{"formula": "Sn₄Mo₃ReW₄", "sg": "Amm2", "case": "(100)-plane biaxial strain: -0.75%", "xc": "PET-MAD-S 1.6 (machine-learned potential)", "energy relative to the unstrained cell [meV/atom]": 1.711, "mean in-plane stress, positive in tension [GPa]": -1.926}
{"formula": "alpha-MnMoO4-type CrVO4", "sg": "C2/m", "xc": "r2SCAN meta-GGA", "computed band gap [eV]": 1.62, "observed": "CrVO4 (phase II): band gap 2.6 eV"}
{"formula": "MnIrCoPb", "sg": "F-43m", "xc": "LDA (VWN)", "computed band gap [eV]": 0.00}
{"formula": "Sn₂CdHg₂S₅", "sg": "R3m", "xc": "r2SCAN meta-GGA", "formation energy [eV per atom]": -0.33}